compound; symmetry; case; functional; remark; principal ²⁹Si hyperfine value (smallest in size) [MHz]; principal ²⁹Si hyperfine value (middle in size) [MHz]; principal ²⁹Si hyperfine value (largest in size) [MHz]
4H-SiC; P63mc; B on C's site next to interstitial O, 4H polytype, charge 0, spin 1/2, on the hexagonal site of C, about Cs symmetry, nucleus: Si with 1 O at 1.85 Å, 3 C at 1.86 to 1.91 Å and 1 B at 2.09 Å, 2.09 Å from the atom with the most spin; HSE06 hybrid DFT; "this charge is never the stable one; the isotropic part lacks core polarization"; -35.9; -40.0; -92.4
Si; -; complex formed by C at an interstitial site and a Sn substitutional, charge +1, spin 1/2, about Cs symmetry, nucleus: Si with 1 C at 1.83 Å, 3 Si at 2.33 to 2.65 Å and 1 Sn at 2.70 Å, 1.83 Å from the atom with the most spin; HSE06 hybrid DFT; "sensitive to the k-mesh; rough, as it's sensitive to the k-mesh; the isotropic part lacks core polarization"; 37.3; 39.4; 40.6
β-N₄Si₃; P6₃/m; complex formed by C incorporated on the N sublattice and B incorporated on the Si sublattice, charge +1, spin 1/2, on the N site with 3 Si at a mean 1.73 Å, about C1 symmetry, nucleus: Si with 4 N at 1.70 to 1.90 Å, 2.71 Å from the atom with the most spin; HSE06 hybrid DFT; the isotropic part lacks core polarization; -9.80; -10.5; -12.2
zinc blende GeSi; -; Cu at an interstitial site, an ordered alloy, charge 0, spin 1/2, about Td symmetry, nucleus: Si with 4 Ge at 2.41 to 2.44 Å and 1 Cu at 2.45 Å, 2.45 Å from the atom with the most spin, mean of 4 alike; HSE06 hybrid DFT; "probably depends on the cell's size; the isotropic part lacks core polarization"; -29.8; -30.2; -30.2